Q: What does r2SCAN+rVV10 give for wurtzite-phase Al0.75Sc0.25N in which phosphorus occupies 2.08% of the anion positions (zero pressure, single Al36Sc12PN47 SQS realization, uniform (no nucleation or domain walls) switching through the layered hexagonal structure)?
A: The anion switching displacement relative to the cations (mean) is 1.072 angstrom and the effective charge per anion over the polarisation reversal path is -3.00 e.